DFT results

## clean (-111) face of m-HfO2, reaction N2H4 → NHNH2* + H* (dissociative adsorption), in-plane supercell area of 1.31 nm²
r2SCAN+rVV10 results
remark: this method missed its lab check on barriers; a higher saddle may lie on the way
ΔE‡ relative to the adsorbed reactants: 0.86 eV
TS energy relative to isolated reactants: -1.26 eV
activation energy of the backward reaction: 0.00 eV